Computed values

We ran RPBE on the Si adatom on the MnP-type NiSi(011) surface with Si termination (unreconstructed, termination with the lowest surface energy) (remark: not checked against measurements) and found that its effective formation energy at 300 °C relative to the stoichiometric bulk crystal is 0.21 eV. We ran LAK on r²SCAN geometries on an O atom (bonded to 3 In and 1 Zn; 2.77 Å from the defect) at an O vacancy holding two H (charge 0; as two H on metals; the missing O was bonded to 3 In and 1 Zn; nearest metals In at 2.1 Å, In at 2.2 Å, Zn at 2.3 Å, In at 3.1 Å and In at 3.2 Å) in amorphous InGaZnO_x (In/Ga/Zn molar ratio 10/1/1) (remark: such values missed their lab check; a learned potential made the glass) and found that its ¹⁷O quadrupolar coupling constant C_Q is 3.62 MHz. When gaseous Rh(OAc)2 (name: bis(acetato)rhodium) is calculated with binary-encounter-Bethe (BEB) theory on Hartree-Fock orbitals with an ωB97M-V threshold (remark: not checked against measurements; Hartree-Fock's electronic state may differ from DFT's), the total electron-impact ionization cross section at 10 eV is 0.0470 Å², the total electron-impact ionization cross section at 12 eV is 0.151 Å², the total electron-impact ionization cross section at 15 eV is 1.06 Å², the total electron-impact ionization cross section at 20 eV is 4.21 Å², the total electron-impact ionization cross section at 30 eV is 9.97 Å² and the total electron-impact ionization cross section at 50 eV is 15.6 Å². We ran r²SCAN + a Boltzmann size-effect model on Rh₂YSi₂ (space group I4/mmm, tetragonal) (monocrystalline with (101) top facet, current flow along [010], zero surface specularity) (remark: not checked against measurements; its bulk resistivity comes from a calculation that missed its lab check) and found that its square-wire resistivity at 295 K and 5 nm linewidth is 70.5 micro-ohm cm, its square-wire resistivity at 295 K and 10 nm linewidth is 48.4 micro-ohm cm and its square-wire resistivity at 295 K and 20 nm linewidth is 36.7 micro-ohm cm.